First-principles data

With DFT-r2SCAN, we obtain for amorphous Si26.5Sr10.3O63.2 (remark: a learned potential made the glass) an εs of 6.82.
Calculations on amorphous Sn54In37Zn9 oxide with DFT-r2SCAN (remark: a learned potential made the glass) yield an εs of 16.4.
With DFT-r2SCAN, we obtain for amorphous Al28.6Hf3.8Zr3.8Si1.9O61.9 (remark: a learned potential made the glass) an εs of 9.86.
With DFT-r2SCAN, we obtain for amorphous Zr18.1Hf11.3Al4.8O65.9 (remark: a learned potential made the glass) an εs of 20.6.
With DFT-r2SCAN, we obtain for amorphous Hf27.7Al4.2Sr3.2O64.9 (remark: a learned potential made the glass) an εs of 16.6.
With DFT-r2SCAN, we obtain for amorphous Ta22.5Al4.9Zr3O69.6 (remark: a learned potential made the glass) an εs of 16.7.
Calculations on amorphous Si11.7Ti2.3Te19.3O66.7 with DFT-r2SCAN (remark: a learned potential made the glass) yield an εs of 13.5.
With DFT-r2SCAN, we obtain for amorphous Hf21.5Al17.6O43.8N17 (remark: a learned potential made the glass) an εs of 18.4.
With DFT-r2SCAN, we obtain for ITZO glass (Sn:Zn:In = 40:36:24) (remark: a learned potential made the glass) an εs of 15.1.
Calculations on amorphous Nb36Ge27Si21Ta16 oxide with DFT-r2SCAN (remark: a learned potential made the glass) yield an εs of 10.6.
With DFT-r2SCAN, we obtain for amorphous Ti16.7Ta14.2O69 (remark: a learned potential made the glass) an εs of 23.5.
Calculations on amorphous SiN:H (38 at.% Si, 30 at.% N and 32 at.% H, ρ = 1.903 g/cm³) with DFT-r2SCAN (remark: a learned potential made the glass) yield an εs of 6.14.
Calculations on amorphous Si33.5Mg3.7O47.1N15.7 with DFT-r2SCAN (remark: a learned potential made the glass) yield an εs of 5.37.
Calculations on amorphous Al30.5La7.1Zr2O60.4 with DFT-r2SCAN (remark: a learned potential made the glass) yield an εs of 11.3.
Calculations on amorphous B19.4Si17.2O63.4 with DFT-r2SCAN (remark: a learned potential made the glass) yield an εs of 3.52.
Calculations on amorphous In25.3Zn9.8Si5.7O59.2 with DFT-r2SCAN (remark: a learned potential made the glass) yield an εs of 12.9.
With DFT-r2SCAN, we obtain for amorphous Ti15.7Hf10Zr7.7O66.7 (remark: a learned potential made the glass) an εs of 25.2.
Calculations on a-Si0.58Ca0.28Al0.14O1.48N0.11 with DFT-r2SCAN (remark: a learned potential made the glass) yield an εs of 7.36.
Calculations on amorphous Ta12.2Zr9.6Hf5.8Lu4.5O67.9 with DFT-r2SCAN (remark: a learned potential made the glass) yield an εs of 19.8.
With DFT-r2SCAN, we obtain for amorphous Si39Te61 (remark: a learned potential made the glass) an εs of 11.3.
Calculations on amorphous antimony-tellurium-selenium (44 at.% Sb, 17 at.% Te and 39 at.% Se) with DFT-r2SCAN (remark: a learned potential made the glass) yield an εs of 39.8.
Calculations on amorphous In42Si29Zn29 oxide with DFT-r2SCAN (remark: a learned potential made the glass) yield an εs of 11.2.
Calculations on amorphous Zr31.3Al7.8O34.1N26.8 with DFT-r2SCAN (remark: a learned potential made the glass) yield an εs of 26.3.
Calculations on amorphous La53Nb33Ti14 oxide with DFT-r2SCAN (remark: a learned potential made the glass) yield an εs of 21.9.